Simulation summary

When the gas-phase reaction Sn(iPr)(NMe2)3 + NH3 → Sn(NH2)(NMe2)3 + C3H8 is calculated with transition-state theory on PBE0-D3(BJ) (remark: not checked against measurements; the barrier from the reactants' complex may be much higher), the log10 of the rate per molecule in s⁻¹ under 100 Pa of the co-reactant (200 °C) is -15.3, the log10 of the rate per molecule in s⁻¹ under 100 Pa of the co-reactant (300 °C) is -12.1 and the log10 of the rate per molecule in s⁻¹ under 100 Pa of the co-reactant (400 °C) is -9.9.

When the gas-phase reaction Si(NEt2)4 + H2O → Si(NEt2)3(OH) + HNEt2 is calculated with transition-state theory on PBE0-D3(BJ) (remark: not checked against measurements; the barrier from the reactants' complex may be much higher), the log10 of the rate per molecule in s⁻¹ under 100 Pa of the co-reactant (200 °C) is -11.0, the log10 of the rate per molecule in s⁻¹ under 100 Pa of the co-reactant (300 °C) is -8.7 and the log10 of the rate per molecule in s⁻¹ under 100 Pa of the co-reactant (400 °C) is -7.2.

We ran transition-state theory on CCSD(T)//PBE0-D3(BJ) on the gas-phase reaction SiHMe(OEt)2 + NH3 → SiHMe(NH2)(OEt) + EtOH (remark: not checked against measurements; the barrier from the reactants' complex may be much higher) and found that its log10 of the rate per molecule in s⁻¹ under 100 Pa of the co-reactant (200 °C) is -11.8, its log10 of the rate per molecule in s⁻¹ under 100 Pa of the co-reactant (300 °C) is -9.4 and its log10 of the rate per molecule in s⁻¹ under 100 Pa of the co-reactant (400 °C) is -7.7.

When the gas-phase reaction Sn(tBu)(NMe2)3 + H2O → Sn(NMe2)3(OH) + isobutane is calculated with transition-state theory on ωB97M(2)//PBE0-D3(BJ) (remark: not checked against measurements; the barrier from the reactants' complex may be much higher), the log10 of the rate per molecule in s⁻¹ under 100 Pa of the co-reactant (200 °C) is -15.4, the log10 of the rate per molecule in s⁻¹ under 100 Pa of the co-reactant (300 °C) is -12.3 and the log10 of the rate per molecule in s⁻¹ under 100 Pa of the co-reactant (400 °C) is -10.1.

We ran transition-state theory on ωB97M(2)//PBE0-D3(BJ) on the gas-phase reaction Sn(tBu)(NMe2)3 + NH3 → Sn(NH2)(NMe2)3 + isobutane (remark: not checked against measurements; the barrier from the reactants' complex may be much higher) and found that its log10 of the rate per molecule in s⁻¹ under 100 Pa of the co-reactant (200 °C) is -19.6, its log10 of the rate per molecule in s⁻¹ under 100 Pa of the co-reactant (300 °C) is -15.7 and its log10 of the rate per molecule in s⁻¹ under 100 Pa of the co-reactant (400 °C) is -13.0.

When the gas-phase reaction Nb(OEt)5 + H2 → NbH(OEt)4 + EtOH is calculated with transition-state theory on ωB97M-V//PBE0-D3(BJ) (remark: not checked against measurements; the saddle lies below the separated products), the log10 of the rate per molecule in s⁻¹ under 100 Pa of the co-reactant (200 °C) is -8.9, the log10 of the rate per molecule in s⁻¹ under 100 Pa of the co-reactant (300 °C) is -6.8 and the log10 of the rate per molecule in s⁻¹ under 100 Pa of the co-reactant (400 °C) is -5.3.

When the gas-phase reaction Sb(NEtMe)3 + H2O → Sb(NEtMe)2(OH) + HNEtMe is calculated with transition-state theory on CCSD(T)//PBE0-D3(BJ) (remark: not checked against measurements; the barrier from the reactants' complex may be much higher), the log10 of the rate per molecule in s⁻¹ under 100 Pa of the co-reactant (200 °C) is -1.1, the log10 of the rate per molecule in s⁻¹ under 100 Pa of the co-reactant (300 °C) is -0.5 and the log10 of the rate per molecule in s⁻¹ under 100 Pa of the co-reactant (400 °C) is -0.1.

We ran transition-state theory on PBE0-D3(BJ) on the gas-phase reaction MoCpMe(CO)3 + NH3 → MoMe(NH2)(CO)3 + CpH (remark: not checked against measurements; the saddle lies below the separated products; the barrier from the reactants' complex may be much higher) and found that its log10 of the rate per molecule in s⁻¹ under 100 Pa of the co-reactant (200 °C) is -19.2, its log10 of the rate per molecule in s⁻¹ under 100 Pa of the co-reactant (300 °C) is -15.3 and its log10 of the rate per molecule in s⁻¹ under 100 Pa of the co-reactant (400 °C) is -12.6.

When the gas-phase reaction In(OEt)3 + NH3 → In(NH2)(OEt)2 + EtOH is calculated with transition-state theory on ωB97M(2)//PBE0-D3(BJ) (remark: not checked against measurements; the saddle lies below the separated products; the reactants first form a complex; the barrier from the reactants' complex may be much higher), the log10 of the rate per molecule in s⁻¹ under 100 Pa of the co-reactant (200 °C) is 5.7, the log10 of the rate per molecule in s⁻¹ under 100 Pa of the co-reactant (300 °C) is 5.0 and the log10 of the rate per molecule in s⁻¹ under 100 Pa of the co-reactant (400 °C) is 4.6.

When the gas-phase reaction CrCp2 + H2O → CrCp(OH) + CpH is calculated with transition-state theory on CCSD(T)//PBE0-D3(BJ) (remark: not checked against measurements; a ground state's spin is unsure; the program warned about an electronic state; the products need a change of spin; the barrier from the reactants' complex may be much higher), the log10 of the rate per molecule in s⁻¹ under 100 Pa of the co-reactant (200 °C) is -8.0, the log10 of the rate per molecule in s⁻¹ under 100 Pa of the co-reactant (300 °C) is -6.2 and the log10 of the rate per molecule in s⁻¹ under 100 Pa of the co-reactant (400 °C) is -4.9.

When the gas-phase reaction Ga(iPr-amd) + H2O → Ga(OH) + HiPr-amd (iPr-amd: N,N'-diisopropylacetamidinato) is calculated with transition-state theory on r²SCAN-D4//PBE0-D3(BJ) (remark: not checked against measurements; the saddle lies below the separated products; the reactants first form a complex; the barrier from the reactants' complex may be much higher), the log10 of the rate per molecule in s⁻¹ under 100 Pa of the co-reactant (200 °C) is 3.9, the log10 of the rate per molecule in s⁻¹ under 100 Pa of the co-reactant (300 °C) is 3.5 and the log10 of the rate per molecule in s⁻¹ under 100 Pa of the co-reactant (400 °C) is 3.2.

We ran transition-state theory on PBE0-D3(BJ) on the gas-phase reaction ZrCl4 + H2O → ZrCl3(OH) + HCl (remark: not checked against measurements; the saddle lies below the separated products; the barrier from the reactants' complex may be much higher) and found that its log10 of the rate per molecule in s⁻¹ under 100 Pa of the co-reactant (200 °C) is 1.8, its log10 of the rate per molecule in s⁻¹ under 100 Pa of the co-reactant (300 °C) is 2.1 and its log10 of the rate per molecule in s⁻¹ under 100 Pa of the co-reactant (400 °C) is 2.3.

When the gas-phase reaction Ga(iPr-amd)3 + H2O → Ga(OH)(iPr-amd)2 + HiPr-amd (iPr-amd: N,N'-diisopropylacetamidinato) is calculated with transition-state theory on PBE0-D3(BJ) (remark: not checked against measurements; the barrier from the reactants' complex may be much higher), the log10 of the rate per molecule in s⁻¹ under 100 Pa of the co-reactant (200 °C) is -1.7, the log10 of the rate per molecule in s⁻¹ under 100 Pa of the co-reactant (300 °C) is -1.1 and the log10 of the rate per molecule in s⁻¹ under 100 Pa of the co-reactant (400 °C) is -0.7.

We ran transition-state theory on PBE0-D3(BJ) on the gas-phase reaction Co(acac)(CO)2 + H2 → CoH(CO)2 + Hacac (acac: acetylacetonato) (remark: not checked against measurements; the saddle lies below the separated products; a ground state's spin is unsure; oxidative addition wasn't searched) and found that its log10 of the rate per molecule in s⁻¹ under 100 Pa of the co-reactant (200 °C) is -6.5, its log10 of the rate per molecule in s⁻¹ under 100 Pa of the co-reactant (300 °C) is -3.8 and its log10 of the rate per molecule in s⁻¹ under 100 Pa of the co-reactant (400 °C) is -2.6.

When the gas-phase reaction SiMe(NMe2)3 + HF → SiF(NMe2)3 + CH4 is calculated with transition-state theory on PBE0-D3(BJ) (remark: not checked against measurements; the barrier from the reactants' complex may be much higher), the log10 of the rate per molecule in s⁻¹ under 100 Pa of the co-reactant (200 °C) is -14.2, the log10 of the rate per molecule in s⁻¹ under 100 Pa of the co-reactant (300 °C) is -11.4 and the log10 of the rate per molecule in s⁻¹ under 100 Pa of the co-reactant (400 °C) is -9.4.

When the gas-phase reaction In(acac)3 + NH3 → In(NH2)(acac)2 + Hacac (acac: acetylacetonato) is calculated with transition-state theory on r²SCAN-D4//ωB97M-V (remark: not checked against measurements; the saddle lies below the separated products; the barrier from the reactants' complex may be much higher), the log10 of the rate per molecule in s⁻¹ under 100 Pa of the co-reactant (200 °C) is -6.2, the log10 of the rate per molecule in s⁻¹ under 100 Pa of the co-reactant (300 °C) is -4.7 and the log10 of the rate per molecule in s⁻¹ under 100 Pa of the co-reactant (400 °C) is -3.6.